Computed values

r2SCAN+rVV10 run on TiGe₂(010)/Al₄C₃(0001) (remark: this method failed a lab check: work of separation) finished: work of separation W_sep = 0.731 J m⁻²
r2SCAN+rVV10 run on R3m NiS(11-20) on Fm-3m Cu(111), fit 4 finished: work of separation W_sep = 2.03 J m⁻², shortest interatomic distance across the interface = 2.23 Å, CPD = 0.718 eV
r2SCAN+rVV10 run on Fm-3m Al(100) on P6/mmm VB2(10-12), fit 3 finished: work of separation W_sep = 3.19 J m⁻², shortest interatomic distance across the interface = 2.17 Å, CPD = 0.539 eV
r2SCAN+rVV10 run on Ru(0001)/Mg(0001) finished: work of separation W_sep = 3.06 J m⁻², shortest interatomic distance across the interface = 2.58 Å, CPD = 1.23 eV